Simulation summary

[DFT (PBEsol)] SrTa4O11 in P6322, Cr substituting for Ta (site 1 of 2), 1 in 8: net magnetic moment of the simulation cell (spin only) = 1 μ_B, largest single-site spin moment (m_max) = 0.914 μ_B
[r2SCAN meta-GGA] Hf2Co12Si7 in P-6, neutral Hf vacancy (18-fold site), 42-atom cell (remark: doubtful: the moment doesn't fit the electron count, so bands are partly filled on this k-mesh): net magnetic moment of the simulation cell (spin only) = 5.187 μ_B, largest single-site spin moment (m_max) = 1.148 μ_B
[r2SCAN meta-GGA] Cs₂NiP₂S₆ in #14, neutral sulfur antisite on the phosphorus site, periodic cell with 44 atoms: net magnetic moment of the simulation cell (spin only) = 7 μ_B, largest single-site spin moment (m_max) = 1.454 μ_B
[HISS] At₃CaCs in #194, barium-for-cesium substitution, sublattice concentration 1/6 (remark: doubtful): net magnetic moment of the simulation cell (spin only) = 1 μ_B
[rVV10] Mo₂Te₈VW in #187, neutral vanadium antisite on the tellurium site (site 1 of 4), periodic cell with 36 atoms (remark: doubtful: the moment doesn't fit the electron count, so bands are partly filled on this k-mesh): net magnetic moment of the simulation cell (spin only) = 2.375 μ_B, largest single-site spin moment (m_max) = 0.943 μ_B
[r2SCAN meta-GGA] CrCuPt₆ in #225, neutral copper-site vacancy, periodic cell with 32 atoms (remark: doubtful): net magnetic moment of the simulation cell (spin only) = 13.14 μ_B
[TASK] CrF₄Sr in #140, oxygen-for-fluorine substitution, sublattice concentration 1/16: net magnetic moment of the simulation cell (spin only) = 15 μ_B, largest single-site spin moment (m_max) = 3.863 μ_B
[DD-RSH-CAM] Ca₄GeN₈Sn₃ in #166, neutral calcium-site vacancy (site 2 of 2), periodic cell with 32 atoms: net magnetic moment of the simulation cell (spin only) = 2 μ_B, largest single-site spin moment (m_max) = 0.290 μ_B
[HSE06 hybrid DFT] NaO₂Rb₅Te in #123, neutral rubidium-site vacancy (12-fold site), periodic cell with 36 atoms (remark: doubtful): net magnetic moment of the simulation cell (spin only) = 1 μ_B
[r²SCAN+rVV10] AgF₆FeK in #5, neutral fluorine-site vacancy (site 3 of 3), periodic cell with 27 atoms (remark: doubtful: the cells may be in different spin or electronic states, so their differences needn't come from the stated change): net magnetic moment of the simulation cell (spin only) = 15 μ_B
[DFT-LDA] AlBi₂FeO₆ in #148, cadmium-for-iron substitution, sublattice concentration 1/4 (remark: not the ground state): net magnetic moment of the simulation cell (spin only) = 14 μ_B, largest single-site spin moment (m_max) = 3.833 μ_B
[DFT (PBEsol)] aluminum nitride in #216, zinc-for-aluminum substitution, sublattice concentration 1/27: net magnetic moment of the simulation cell (spin only) = 0.999 μ_B, largest single-site spin moment (m_max) = 0.112 μ_B
[r²SCAN+rVV10] PbSe₂Sn, neutral lead antisite on the selenium site (next to 3 Pb) in a sheet, periodic cell with 36 atoms: net magnetic moment of the simulation cell (spin only) = 0.000 μ_B, largest single-site spin moment (m_max) = 0.000 μ_B
[PBEsol+SOC] chalcopyrite magnesium silicon arsenide, niobium-for-magnesium substitution, sublattice concentration 1/16 (remark: doubtful: the moment doesn't fit the electron count, so bands are partly filled on this k-mesh): net magnetic moment of the simulation cell (spin only) = 1.127 μ_B, largest single-site spin moment (m_max) = 0.697 μ_B, largest orbital moment magnitude on any atom = 0.056 μ_B
[PBEsol+U] Ba₂O₆UZn in #225, neutral uranium antisite on the zinc site, periodic cell with 40 atoms: net magnetic moment of the simulation cell (spin only) = 4 μ_B, largest single-site spin moment (m_max) = 0.855 μ_B
[r2SCAN meta-GGA] GaInN₂ in #160, carbon-for-nitrogen substitution (next to 1 Ga and 3 In), sublattice concentration 1/14: net magnetic moment of the simulation cell (spin only) = 1 μ_B, largest single-site spin moment (m_max) = 0.237 μ_B
[r²SCAN+D3(BJ)] palmierite-type Ba₃Nb₂O₈, zirconium-for-barium substitution (4-fold site), sublattice concentration 1/6 (remark: doubtful: the moment doesn't fit the electron count, so bands are partly filled on this k-mesh): net magnetic moment of the simulation cell (spin only) = 1.75 μ_B, largest single-site spin moment (m_max) = 0.494 μ_B
[DFT-LDA] defect chalcopyrite Al₂HgS₄, cadmium-for-aluminum substitution (site 1 of 2), sublattice concentration 1/10: net magnetic moment of the simulation cell (spin only) = 0.957 μ_B, largest single-site spin moment (m_max) = 0.121 μ_B
[DFT-LDA] In3Ga3As2Sb4 in P3m1, Cd substituting for In (site 1 of 3), 1 in 9 (remark: doubtful): net magnetic moment of the simulation cell (spin only) = 0.334 μ_B, largest single-site spin moment (m_max) = 0.033 μ_B
[r²SCAN+rVV10] α-SrSiO3 in C2/c, Na substituting for Sr (site 2 of 2), 1 in 6: net magnetic moment of the simulation cell (spin only) = 1 μ_B, largest single-site spin moment (m_max) = 0.097 μ_B
[HSE06 hybrid DFT] GeMn₃Nb₂ in #166, neutral manganese-site vacancy, periodic cell with 24 atoms (remark: doubtful): net magnetic moment of the simulation cell (spin only) = 31.61 μ_B
[r2SCAN meta-GGA] CdO₅Zn₄ in #119, copper-for-cadmium substitution, sublattice concentration 1/5: net magnetic moment of the simulation cell (spin only) = 1 μ_B, largest single-site spin moment (m_max) = 0.601 μ_B
[DFT (PBEsol)] Ag₅Nb₂S₈Zn in #1, closely spaced impurity pair (remark: doubtful: the moment doesn't fit the electron count, so bands are partly filled on this k-mesh): net magnetic moment of the simulation cell (spin only) = 1.5 μ_B, largest single-site spin moment (m_max) = 0.364 μ_B
[r2SCAN meta-GGA] O₄PuSr in #166, tantalum-for-plutonium substitution, dopant: Ta, 25%: net magnetic moment of the simulation cell (spin only) = 5 μ_B, largest single-site spin moment (m_max) = 1.948 μ_B
[r2SCAN meta-GGA] tungsten trioxide in #60, vanadium-for-tungsten substitution, sublattice concentration 1/8 (remark: doubtful): net magnetic moment of the simulation cell (spin only) = 0.334 μ_B, largest single-site spin moment (m_max) = 0.076 μ_B
[GAM] As₃Ga₄In₃P₄ in #160, neutral indium antisite on the arsenic site (next to 1 Ga and 3 In), periodic cell with 42 atoms (remark: doubtful: the moment doesn't fit the electron count, so bands are partly filled on this k-mesh): net magnetic moment of the simulation cell (spin only) = 0.664 μ_B, largest single-site spin moment (m_max) = 0.097 μ_B
[vdW-DF2] melilite-type Ba₂CoO₇Si₂, copper-for-cobalt substitution, sublattice concentration 1/4: net magnetic moment of the simulation cell (spin only) = 10 μ_B, largest single-site spin moment (m_max) = 2.574 μ_B
[rev-vdW-DF2] YHBrI in P-6m2, neutral I vacancy, 32-atom cell: net magnetic moment of the simulation cell (spin only) = 1 μ_B, largest single-site spin moment (m_max) = 0.147 μ_B
[BLYP] CsF₆HPt in #5, iron-for-platinum substitution, sublattice concentration 1/4: net magnetic moment of the simulation cell (spin only) = 4 μ_B, largest single-site spin moment (m_max) = 3.132 μ_B
[r2SCAN meta-GGA] BiKSeTe in #160, antimony-for-selenium substitution, sublattice concentration 1/7: net magnetic moment of the simulation cell (spin only) = 0.999 μ_B, largest single-site spin moment (m_max) = 0.308 μ_B
[WC] F₆Mg₂Pb in #162, neutral fluorine-site vacancy, periodic cell with 27 atoms: net magnetic moment of the simulation cell (spin only) = 1 μ_B, largest single-site spin moment (m_max) = 0.173 μ_B
[LDA+U] natisite-type GeNa₂O₅Ti, antimony-for-germanium substitution, sublattice concentration 1/4: net magnetic moment of the simulation cell (spin only) = 1 μ_B, largest single-site spin moment (m_max) = 0.236 μ_B